Hf2O2TiZr (#12) by LAK (remark: doubtful: it includes the strain energy of another functional's geometry) → HfTiO–HfZrO mixing energy (P2/m endmembers as reference) 27.69 meV atom⁻¹
CSi3 (#67) by r2SCAN meta-GGA → atomic volume 16.5 Å³ per atom
LiPSr (#194), neutral vacant strontium site (Va_Sr), 24-site supercell by HSE06 hybrid DFT → theoretical largest spacing between adjacent energy levels near the Fermi level 1.757 eV, theoretical electronic gap between occupied and empty levels 0.000 eV
CoNbSi (#62) by r²SCAN+rVV10 → ΔE_f -0.72 eV atom⁻¹
edgarite (FeNb3S6) (#182) by DFT (PBEsol) → D(E) averaged from about 0.4 eV below to about 0.4 eV above E_F 0.378 states/eV per atom, degree of spin polarisation around E_F 4.56 %, largest local magnetic moment (spin contribution) 0.542 Bohr magnetons; vs expt.: ordered moment 3.8 μB (for Fe, 4.2 K)
Co3Cu2 (#166) by MACE-MPA-0 (machine-learned potential) → atomic volume 11.3 Å³ per atom
BiTeO4 (Cc), neutral O vacancy (site 8 of 8), 24-atom cell, from the pure elements by r2SCAN meta-GGA → defect formation enthalpy ΔH_f 2.00 eV
La2OSe2 (Cmc21), (110) surface, 12.0 Å film by HSE06 hybrid DFT → E_vac − E_CBM 3.18 eV
Sc4N2Te3 (Pnma), Y substituting for Sc (9-fold site), 1 in 16 by r2SCAN meta-GGA → substitutional energy -0.13 eV
CdCl2F2Rb2 (100) surface (#139), slab thickness = 6.9 Å by r²SCAN+D3(BJ)-ATM → E_vac − E_CBM 1.90 eV
C2Fe5V (#4) by r2SCAN meta-GGA (remark: doubtful) → atomic volume 9.9 Å³ per atom
PtRu5 (#189), neutral ruthenium-on-platinum antisite (Ru_Pt), supercell size: 36 atoms, chemical potential limit: Ru-rich by mBEEF (remark: doubtful: it includes the strain energy of another functional's geometry) → defect formation enthalpy ΔH_f -0.07 eV